{"compound": "gaseous HCl", "system": "name: hydrogen chloride", "method": "binary-encounter-Bethe (BEB) theory on Hartree-Fock orbitals with an ωB97M-V threshold", "remark": "not checked against measurements", "total electron-impact ionization cross section at 15 eV [Å²]": 0.412, "total electron-impact ionization cross section at 20 eV [Å²]": 1.33, "total electron-impact ionization cross section at 30 eV [Å²]": 2.57, "total electron-impact ionization cross section at 50 eV [Å²]": 3.56, "total electron-impact ionization cross section at 70 eV [Å²]": 3.73, "total electron-impact ionization cross section at 100 eV [Å²]": 3.58}
{"compound": "amorphous In-Ga-Zn oxide (In:Ga:Zn = 1:3:2)", "system": "O atom (of a hydroxyl; neighbours Ga at 1.85 Å (which has 4 O), Zn at 2.12 Å (5 O); H at 0.968 Å; 0.97 Å from the defect) at interstitial H (charge +1; as a hydroxyl; nearest metals Ga at 2.4 Å, Zn at 2.5 Å, Zn at 2.8 Å, Zn at 2.9 Å and Zn at 2.9 Å)", "method": "r2SCAN with a full core hole", "remark": "such values missed their lab check; a learned potential made the glass", "shift of the onset of the O K-edge absorption (relative to the same atom without the defect) [eV]": 1.86, "shift of the centroid of the O K-edge absorption (relative to the same atom without the defect) [eV]": 0.74}
{"compound": "a-Ga-Zn-O (cation ratio Ga:Zn = 2:1)", "system": "O atom (neighbours Ga at 1.81 Å (which has 4 O), Ga at 1.87 Å (5 O), Zn at 2.13 Å (4 O); 2.39 Å from the defect) at interstitial H (charge 0; as H on metal; nearest metals Zn at 1.8 Å, Zn at 1.9 Å, Zn at 2.8 Å, Zn at 3.1 Å and Ga at 3.3 Å)", "method": "HSE06 on r2SCAN geometries", "remark": "a learned potential made the glass; this form is never the stable one in HSE06", "net s spin on the atom (in its PAW sphere) [electrons]": 0.005, "net p spin on the atom (in its PAW sphere) [electrons]": 0.047}
{"compound": "gas-phase dissociative electron attachment e⁻ + Al(allyl)3 → Al(allyl)2⁻ + allyl", "method": "r2SCAN-D4//ωB97X-D3(BJ)", "remark": "not checked against measurements", "thermochemical threshold energy at 0 K [eV]": 1.17}
{"compound": "the gas-phase ion-pair formation e⁻ + AlMe(hfac) → AlMe⁺ + hfac⁻ + e⁻", "system": "hfac: hexafluoroacetylacetonato", "method": "r2SCAN-D4//ωB97X-D3(BJ)", "remark": "not checked against measurements", "thermochemical threshold energy at 0 K [eV]": 9.03}
{"compound": "clean Cu(111) surface", "system": "reaction Ru(EtCp)2 → Ru(EtCp)* + EtCp* (Ru(EtCp)2 = bis(ethylcyclopentadienyl)ruthenium) at a full inhibitor layer of benzenethiol (bound by PhSH → C6H5S* + ½ H2; 5.4 per nm²), 10 Pa gas pressure, 1.48 nm² cell", "method": "transition-state theory on optB88-vdW//r2SCAN+rVV10", "remark": "not checked against measurements; a surface atom is drawn up, over an unknown barrier; from a constrained structure, not a true saddle; the final products' energy is unknown; with estimated vibrations", "log10 of the net rate per site in s⁻¹, ignoring competing reactions (150 °C)": -32.6, "log10 of the net rate per site in s⁻¹, ignoring competing reactions (250 °C)": -26.5, "log10 of the net rate per site in s⁻¹, ignoring competing reactions (350 °C)": -22.3}
{"compound": "neutral Li atom interacting with a neutral Mg atom in vacuum", "system": "lowest electronic state found, relative to the separated-atom limit", "method": "scalar-relativistic r2SCAN", "remark": "not checked against measurements", "interaction energy (0.05 Å apart) [eV]": 7508.8, "interaction energy (0.07 Å apart) [eV]": 4826.6, "interaction energy (0.1 Å apart) [eV]": 2908.1, "interaction energy (0.125 Å apart) [eV]": 2056.1, "interaction energy (0.15 Å apart) [eV]": 1516.1, "interaction energy (0.2 Å apart) [eV]": 900.9}
{"compound": "reaction cyclo[CCCHCHCH]* → CCHCHCHC* on Ru/Si-terminated CsCl-type RuSi(110)", "method": "RPBE//rev-vdW-DF2", "activation barrier from the adsorbed reactant [eV]": 0.95}
{"compound": "neutral Ga atom interacting with a neutral Os atom in vacuum", "system": "lowest electronic state found, relative to the separated-atom limit", "method": "scalar-relativistic r2SCAN", "remark": "not checked against measurements", "interaction energy (0.35 Å apart) [eV]": 8167.3, "interaction energy (0.4 Å apart) [eV]": 5543.1, "interaction energy (0.45 Å apart) [eV]": 3896.2, "interaction energy (0.5 Å apart) [eV]": 2800.3, "interaction energy (0.6 Å apart) [eV]": 1471.2, "interaction energy (0.7 Å apart) [eV]": 802.3}
{"compound": "orthorhombic Ca3Al2Ge2", "space_group": "Immm, orthorhombic", "system": "relaxed using the r2SCAN functional, a the shortest axis and c the longest", "method": "DFT-HSE06", "ballistic conductance per area (across the (001) plane) [×10¹⁵ S/m²]": 0.0628, "ballistic conductance per area (across the (100) plane) [×10¹⁵ S/m²]": 0.259, "ballistic conductance per area (across the (010) plane) [×10¹⁵ S/m²]": 0.221, "ballistic conductance per area (across the (110) plane) [×10¹⁵ S/m²]": 0.252, "ballistic conductance per area (across the (101) plane) [×10¹⁵ S/m²]": 0.253, "ballistic conductance per area (across the (011) plane) [×10¹⁵ S/m²]": 0.217}
{"compound": "InGaZnO4 in a low-density amorphous state at 5.53 g/cm³", "system": "H atom (neighbours Ga at 1.67 Å (which has 3 O), Zn at 1.77 Å (3 O); nearest O at 2.67 and 2.74 Å) at an O vacancy holding two H (charge +2; as one H on metal and a hydroxyl; the missing O was bonded to 2 In, 1 Ga and 1 Zn; nearest metals Ga at 1.7 Å, Zn at 2.0 Å, In at 2.6 Å, In at 2.9 Å and Ga at 3.1 Å)", "method": "DFT-r2SCAN", "remark": "such values missed their lab check, which had only other elements; a learned potential made the glass", "quadrupole coupling C_Q of ²H [MHz]": 0.074, "field-gradient asymmetry η": 0.08}
{"compound": "SiH3(NMe2) adsorbed on bare θ-TaN(0001), ending in Ta", "system": "coverage 1.12 per nm², reacted: split into SiH2 (on Ta), H (on Ta) and C2H6N (on Ta), 1 Si-H and 1 Si-N bonds opened", "method": "r2SCAN+rVV10", "remark": "this method missed its lab check; the surface is metastable, as it has a lower form; other products may be lower", "reactive adsorption energy from the gas (negative if exothermic) [eV]": -5.35}